Calculated properties

According to AM05, TiRuCN (R-3m) has a density of states N(E) averaged over approximately EF ± 0.2 eV of 0.756 states/eV per atom.